First-principles data

gaseous Ru(CO)2(NH3)⁻, doublet, anion of: amminedicarbonylruthenium by ωB97X-D3(BJ) -> minimum center–ligand bond length r(Ru–C) 1.804 Å, longest centre–ligand distance r_max(Ru–C) 1.815 Å, Ru–N interatomic distance 2.228 Å, C–Ru–C angle 91 °, θ_min(C–Ru–N) 99 °, widest C–Ru–N angle 170 °